Calculated properties

bare ruthenium(0001), reaction C5H14NSi* + H2 → SiMe3(NMe2) + H* at a full inhibitor layer of (dimethylamino)trimethylsilane (bound by SiMe3(NMe2) → SiC5H14N* + ½ H2; 1.9 per nm²), surface cell area 1.57 nm², p = 10 Pa by transition-state theory on r²SCAN+rVV10 (remark: this method missed its lab check on layers' densities and losses; a barrierless path may exist; includes a rearrangement of the surface; the adsorbed molecule has a nearly broken bond) → activation energy for reaction out of the adsorbed state from the Arrhenius equation at 250 °C 0.15 eV, log10 A (s⁻¹), reaction from the adsorbed state, 250 °C 13.0, lg(k/s⁻¹) for the reaction starting from the adsorbed state, 250 °C 11.6
amorphous SiO2 with 4.1 OH per nm², reaction O-H* + MoO2Cl2 → O-MoO2Cl* + HCl at a full inhibitor layer of pinacolborane (bound by HBpin + H* → BC6H12O2* + H2; 2.8 per nm²), less one molecule per cell,, 1.45 nm² cell, gas at 10 Pa by transition-state theory on r²SCAN+rVV10 (remark: not checked against measurements; one patch of a glass that a learned potential made; the slab has a lower form; with estimated vibrations) → activation energy for reaction out of the adsorbed state from the Arrhenius equation at 400 °C 0.53 eV, log10 A (s⁻¹), reaction from the adsorbed state, 400 °C 11.7, lg(k/s⁻¹) for the reaction starting from the adsorbed state, 400 °C 7.8, log10 of the back-reaction rate constant in s⁻¹ at 400 °C 11.1, −kB d ln k_des/d(1/T) of the gaseous product at 400 °C 0.37 eV, log10 of the prefactor of desorption of the gaseous product in s⁻¹ at 400 °C 15.7
amorphous Al2O3 with 7.2×10¹⁴ OH/cm², reaction [C4H9O3P]H* + MoOCl4 → [C4H9O3P]MoOCl3* + HCl at a full inhibitor layer of butylphosphonic acid (bound by BuPO3H2 + OH* → PC4H10O3* + H2O; 5.4 per nm²), surface cell area 1.11 nm², p = 10 Pa by transition-state theory on rev-vdW-DF2//r²SCAN+rVV10 (remark: not checked against measurements; from a constrained structure, not a true saddle; one patch of a glass that a learned potential made; the reference layer relaxed to a lower form; the slab has a lower form; the true top may be higher; with estimated vibrations) → activation energy for reaction out of the adsorbed state from the Arrhenius equation at 400 °C 1.31 eV, lg(k/s⁻¹) for the reaction starting from the adsorbed state, 400 °C 2.5, log10 γ (γ = reaction probability per collision) at 400 °C -11.9
amorphous HfO2 with 6.7 OH per nm², reaction [C4H4N]* + HfCl4 → Cl* + [C4H4N]HfCl3 at a full inhibitor layer of pyrrole (bound by pyrrole + OH* → C4H4N* + H2O; 3.3 per nm²), 1.19 nm² cell, gas at 10 Pa by transition-state theory on ωB97M-V//r²SCAN+rVV10 (remark: not checked against measurements; from a constrained structure, not a true saddle; one patch of a glass that a learned potential made; the products lie above the transition state; with estimated vibrations) → activation energy for reaction out of the adsorbed state from the Arrhenius equation at 250 °C 0.42 eV, lg(k/s⁻¹) for the reaction starting from the adsorbed state, 250 °C 9.0, log10 γ (γ = reaction probability per collision) at 250 °C -0.1
bare tungsten(110), reaction ZrCp(NMe2)3 → C11H22N3Zr* + H* (by C-H scission; ZrCp(NMe2)3 = (cyclopentadienyl)tris(dimethylamido)zirconium) at a full inhibitor layer of aniline (bound by aniline → C6H6N* + ½ H2; 2.0 per nm²), surface cell area 1.48 nm², p = 10 Pa by transition-state theory on r²SCAN+rVV10 (remark: not checked against measurements; its electronic state is in doubt; with estimated vibrations) → activation energy for reaction out of the adsorbed state from the Arrhenius equation at 250 °C 0.37 eV, log10 A (s⁻¹), reaction from the adsorbed state, 250 °C 8.0, lg(k/s⁻¹) for the reaction starting from the adsorbed state, 250 °C 4.4
amorphous Si3N4 with 4.3 NH2 and 4.3 NH per 100 Å² of surface, reaction N-[C3H7Cl2Si]* + HfCl4 → N-HfCl3* + [C3H7Cl2Si]Cl at a full inhibitor layer of trichloro(propyl)silane (bound by Si(nPr)Cl3 + H* → SiC3H7Cl2* + HCl; 2.6 per nm²), less one molecule per cell,, surface cell area 1.16 nm², p = 10 Pa by transition-state theory on rev-vdW-DF2//r²SCAN+rVV10 (remark: not checked against measurements; an unconfirmed saddle; its edge-sharing tetrahedra may be unusually reactive; one patch of a glass that a learned potential made; the slab has a lower form; with estimated vibrations) → activation energy for reaction out of the adsorbed state from the Arrhenius equation at 250 °C 1.59 eV, lg(k/s⁻¹) for the reaction starting from the adsorbed state, 250 °C -2.2, log10 of the back-reaction rate constant in s⁻¹ at 250 °C 1.1, log10 γ (γ = reaction probability per collision) at 250 °C -16.8
TiN(111), with a full layer of O in the places of the next N, and H on one O in three, reaction O-H* + AlMe3 → O-AlMe2* + CH4 (AlMe3 = trimethylaluminium), 0.93 nm² cell, gas at 10 Pa by transition-state theory on rev-vdW-DF2//r²SCAN+rVV10 (remark: this method missed its lab check on sticking probabilities) → activation energy for reaction out of the adsorbed state from the Arrhenius equation at 250 °C 0.08 eV, lg(k/s⁻¹) for the reaction starting from the adsorbed state, 250 °C 12.2, log10 of the back-reaction rate constant in s⁻¹ at 250 °C 4.9, log10 γ (γ = reaction probability per collision) at 250 °C 0.0